Computed values

BaSrAg2Zn2 [P-3m1] / HSE (remark: doubtful) / density of states N(E) averaged over approximately E_F ± 0.2 eV: 0.559 states/eV per atom
Ge6STe5 [P-3m1] / GGA-PBEsol (remark: doubtful: the gap is so narrow that the bands may be crossed or inverted) / calculated lowest direct band-gap energy E_dir: 0.102 eV
Pt2CuAl3 [P-3m1] / r²SCAN / volume: 13.9 Å^3/atom
In2Al5As4P3 [R3m], +1% biaxial strain in the (0001) plane / GGA-PBEsol / volume: 23.5 Å^3/atom